Computed values

## CuSr2O3 [Immm, orthorhombic], element: Sr
harmonic phonons (r²SCAN+U, with PBEsol+U's Born charges) results
root-mean-square displacement of Sr along one axis at 0 K by r2SCAN+U: 0.0378 Å
root-mean-square displacement of Sr along one axis at 298 K by r2SCAN+U: 0.074 Å